Calculations on the reaction HCO* → CO* + H* on Hf/N-terminated HfN(100) with optB88-vdW//rev-vdW-DF2 (remark: not checked against measurements) yield a ΔE_rxn (species adsorbed separately) of 0.28 eV.
Calculations on the gas-phase insertion Ti(N(CH3)2)2Cl2 + SiF2 → Ti(N(CH3)2)2(SiClF2)Cl with ωB97M-V//ωB97X-D3(BJ) (remark: this method missed its lab check on activation energies; a lower saddle may exist) yield a 298 K activation enthalpy for the singlet channel measured from the separated-reactant asymptote of -17.6 kJ/mol.
With rev-vdW-DF2//r2SCAN+rVV10, we obtain for the reaction O-H* + O-AlMe(OiPr)* → (O)2Al(OiPr)* + CH4 (later ligand exchange; following O-H* + AlMe2(OiPr) → O-AlMe(OiPr)* + CH4; the grafted Al is bonded to one O and one OH of the surface) on m-HfO2(-111) surface with mixed hydroxylation, 2.3 bridging and 2.3 terminal OH per nm² (cell cross-section 1.31 nm² parallel to the surface) (remark: not checked against measurements) an overall reaction energy, products separated of 0.83 eV, a ΔEr to the adsorbed product state, prior to desorption of 0.67 eV and a desorption energy of the volatile product of 0.16 eV.
With RPBE on r2SCAN geometries, we obtain for Mo substituting for Si in orthorhombic ZrSi2 (zirconium disilicide) (Cmcm, No. 63) (most stable of the symmetry-inequivalent sites, chemical-potential limits from the pure elements or the onset of spontaneous vacancies, other compounds neglected) (remark: not checked against measurements) a heat of solution of bulk molybdenum at the Zr-rich limit of 0.95 eV and a heat of solution of bulk molybdenum at the Si-rich limit of 1.78 eV.
Calculations on gaseous IrCp(vtms)(CO) (name: carbonyl(cyclopentadienyl)(vinyltrimethylsilane)iridium) with ωB97X-D3(BJ) yield a Hirshfeld charge q(Ir) of 0.14 e, a Hirshfeld charge on the Cp ligand of 0.04 e, a Hirshfeld charge on the vinyltrimethylsilane ligand of -0.13 e and a Hirshfeld fragment charge of CO of -0.05 e.
With PBEsol on r2SCAN geometries, we obtain for Sc on Al's site in Mo3Al (Pm-3n) (rich limits set by the pure elements or spontaneous vacancies, ignoring other compounds) (remark: not checked against measurements) a heat of solution of bulk scandium at the Mo-rich limit of 0.76 eV and a heat of solution of bulk scandium at the Al-rich limit of 1.71 eV.
Calculations on Ir(acac)3 adsorbed on Ir(111) precovered with 3.7 CH3 per nm² (1.61 nm² cell, acac: acetylacetonate) with rev-vdW-DF2 yield an adsorbate net charge from Bader charge analysis of -0.50 e, a ΔΦ_ads of -1.45 eV and a maximum harmonic vibrational wavenumber of the adsorbate of 3112 cm-1.
Calculations on P diffusion in bulk Cu with r²SCAN (remark: this method missed its lab check) yield an energy difference between substitutional P and the most stable state of P there of 0.00 eV, an energy of substitutional P paired with an Cu-site vacancy, relative to the lowest-energy P state there of 0.89 eV and an energy penalty for P as an interstitial or interstitialcy relative to its most stable state there of 2.29 eV.
With HSE06 ΔSCF on r2SCAN+rVV10 geometries, we obtain for a C atom (in C12H9Co2O6; bonded to 2 C and 2 Co) of reacted dicobalt hexacarbonyl tert-butylacetylene (split into C12H9Co2O6 (on N and Si) and H (on N)) on beta-Si3N4 (0001) (clean surface) (adsorbed at an areal density of 0.67/nm²) (remark: not checked against measurements; the surface is metastable, as it has a lower form; other products may be lower) a core-level C 1s binding-energy shift (relative to C bonded to 2 C and 2 Co in gaseous CCTBA) of -0.77 eV.
With r2SCAN+rVV10, we obtain for the reaction GeH3Cl(g) → GeH3* + Cl* (dissociative adsorption) at two neighbouring rebonded atoms at a step's foot (bare Si and bare Si) on otherwise H-terminated Si(001)-(2×1) with rebonded SB steps (cell cross-section 4.73 nm² parallel to the surface) (remark: this method missed its lab check on barriers; a lower path may exist) a barrier height referenced to the adsorbed state of 0.12 eV, an ETS − E(separated reactants) of -0.29 eV, an activation energy of the reverse reaction of 2.65 eV and an overall activation energy, largest rise from any state to a later one of 0.12 eV.
Calculations on an N atom (bonded to 3 C, and to Zn of the surface) of intact adsorbed (3-dimethylaminopropyl)dimethylindium on amorphous InGaZnO4 with 6.9 OH groups/nm² (adsorbed at an areal density of 0.86/nm²) with PBEsol ΔSCF on r2SCAN+rVV10 geometries (remark: its lab check passed, but had no case like this; one small patch, and a learned potential made the glass; the surface is metastable, as it has a lower form; partly dissociated, with a bond stretched by over 18%; a bond of the surface opens) yield a N 1s core-level binding energy (CLBE, from the surface's pre-adsorption vacuum level, aligned to one measured peak) of 404.93 eV.
Calculations on the reaction CH3CH(CH3)NCCH3* → CH3CH(CH3)NCCH2* + H* on NiSi(010) with non-spin-polarized r2SCAN+rVV10//rev-vdW-DF2 in VASP (remark: the same calculation in rev-vdW-DF2 missed its lab check; these minima needn't be the lowest) yield an Ea,fwd (from the adjacent pre-TS minimum) of 0.913 eV and an Ea,rev from the local minimum directly following the TS of 0.343 eV.
With HSE06 ΔSCF on r2SCAN+rVV10 geometries, we obtain for a surface Zr atom (bonded to 8 O; 1.9 Å below the adsorbate-free surface's top heavy atom) beside intact adsorbed Si(OEt)4 on hydroxylated (-111) face of monoclinic-phase ZrO2 bearing 4.5 bridging OH groups per square nanometer (adsorbed at an areal density of 0.75/nm²) (remark: its lab check passed, but had no case like this; its calibration, in a metal, may not carry over; a bond of the surface opens; less sure for a transition metal in a compound) a Zr 3d5/2 core-level binding energy (CLBE, from the surface's pre-adsorption vacuum level, aligned to one measured peak) of 186.33 eV.
With RPBE on rescaled PBEsol geometries, we obtain for an atomic H adsorbate on the (111)-oriented surface of cubic Co (cobalt) (Fm-3m, No. 225) (H* on the hcp site in the middle of the terrace (CN = 3 to terrace Co), one adsorbate per 7.3 Å step length, non-reconstructed (332) vicinal slab, 11.3 Å terraces, close-packed B-step with a triangular microfacet) a local magnetic moment on H of 0.0 μB.
With rev-vdW-DF2//r2SCAN+rVV10, we obtain for initially clean Ru(10-10) after adsorption of 8.7 I atoms per nm² (simulation cell with a 0.92 nm² cross-section parallel to the surface) (remark: its electronic state is in doubt; r2SCAN+rVV10 missed its lab check on level shifts; r2SCAN+rVV10's magnetism here may be an artefact) an E_vac − EF of 4.93 eV and a work function change relative to the unmodified surface of -0.08 eV.
Calculations on adsorbed CH2C(CH)NH on θ-CuAl2(101) with mixed Al/Cu termination with optB88-vdW//rev-vdW-DF2 (remark: the same calculation in rev-vdW-DF2 missed its lab check; a pose that displaces a surface atom is lower) yield a formation energy w.r.t. CH4(g) + NH3(g) + H2(g) of 3.25 eV.